First-principles data

Q: What does DFT (r2SCAN) give for cubic BAs in F-43m ((111)[11-2] shear with a fixed superimposed hydrostatic pressure of 4 GPa, other stresses relaxed to their hydrostatic values, stress and strain in excess of the hydrostatic preload)?
A: The interatomic distance of the most elongated B-As neighbor pair at 0% applied shear strain is 2.054 Å, the interatomic distance of the most elongated B-As neighbor pair at 1.4% applied shear strain is 2.054 Å, the interatomic distance of the most elongated B-As neighbor pair at 3.5% applied shear strain is 2.055 Å, the interatomic distance of the most elongated B-As neighbor pair at 7% applied shear strain is 2.060 Å, the interatomic distance of the most elongated B-As neighbor pair at 10.5% applied shear strain is 2.066 Å and the interatomic distance of the most elongated B-As neighbor pair at 14% applied shear strain is 2.076 Å.